crystal	symmetry	case	method	remark	result
gaseous SnF2I	-	name: difluoroiodotin	ωB97M-V//ωB97X-D3(BJ)	not checked against measurements	first vertical ionization energy 9.74 eV; adiabatic ionisation potential (AIP) 8.96 eV; EA_adiab 4.02 eV
low-density amorphous structure of InGaZnO4 at 4.75 grams per cubic centimetre	-	O atom (neighbours In at 2.09 Å (which has 5 O), In at 2.14 Å (5 O), In at 2.22 Å (5 O), In at 2.32 Å (5 O); 2.66 Å from the defect) at an O vacancy (charge +2; the missing O was bonded to 3 In; nearest metals In at 2.3 Å, In at 2.5 Å, In at 2.7 Å, Ga at 3.2 Å and Ga at 3.6 Å), broadening width 1 eV, energies corrected to reproduce the experimental peak in ZnO	LAK with a full core hole on r2SCAN geometries	not checked against measurements; a learned potential made the glass	O K-edge XANES peak height (absolute cross section, peak 1 of 2) 1.10 Mb; O K-edge XANES peak height (absolute cross section, 2nd of 2 peaks) 0.62 Mb
amorphous Si3N4 surface with 4.3 NH2 nm⁻² and 4.3 NH nm⁻²	-	reaction NH2* + benzotriazole → C6H4N3* + NH3, lateral cell area 1.16 nm², under 10 Pa of gas	transition-state theory on rev-vdW-DF2//r2SCAN+rVV10	this method missed its lab check on sticking probabilities; its edge-sharing tetrahedra may be unusually reactive; one patch of a glass that a learned potential made; the saddle may be that of another motion; the slab has a lower form	log10 of net reaction events per site per second at 150 °C, disregarding competing reactions -2.4; log10 of net reaction events per site per second at 250 °C, disregarding competing reactions -2.0; log10 of net reaction events per site per second at 350 °C, disregarding competing reactions -1.7; log10 of net reaction events per site per second at 450 °C, disregarding competing reactions -1.4
N substituting for the Si atom at a dangling-bond site (three Si back bonds) near the HfO2/Si(001) interface	-	at a depth of 0.7 Å in Si, measured from interface 2 between its lower (001) face and HfO2	HSE06	one site in one model; not checked against measurements	passivation reaction energy (negative if exothermic) exchanging atoms with N2 molecules and Si (Fermi level at mid-gap of Si) -0.48 eV
an isolated pair of neutral B and Kr atoms	-	lowest electronic state found, relative to the separate atoms	scalar-relativistic LDA	not checked against measurements	potential energy of interaction with the atoms 1.5 Å apart 4.836 eV; potential energy of interaction with the atoms 1.6 Å apart 3.195 eV; potential energy of interaction with the atoms 1.8 Å apart 1.380 eV; potential energy of interaction with the atoms 2 Å apart 0.524 eV; potential energy of interaction with the atoms 2.2 Å apart 0.108 eV; potential energy of interaction with the atoms 2.4 Å apart -0.082 eV
HfCp(NMe2)3 adsorbed on fluorinated monoclinic HfO2(-111), with 18.3 F per nm²	-	coverage 0.76 per nm², intact	r2SCAN+rVV10	the surface is metastable, as it has a lower form; a bond of the surface opens	net charge of the adsorbed species by Bader partitioning 0.32 e; change in vacuum level on adsorption -2.06 eV
Al3Ti	I4/mmm, #139	vacancy-mediated migration of Au, substitutional on the Al site, paired with an Al vacancy, chemical potentials limited by the elemental phases or spontaneous vacancy formation, competing compounds neglected	r2SCAN	this method missed its lab check; diffusion in real samples may be far faster	activation energy of diffusion with equilibrium vacancies, Ti-rich 3.01 eV; activation energy of diffusion with equilibrium vacancies, Al-rich 3.59 eV
CH3CH(ads) → CH2CH(ads) + H(ads) on NiSi(010) (Ni/Si termination, b < a < c)	-	-	RPBE//rev-vdW-DF2	not checked against measurements	reaction energy for separately adsorbed reactants and products 0.33 eV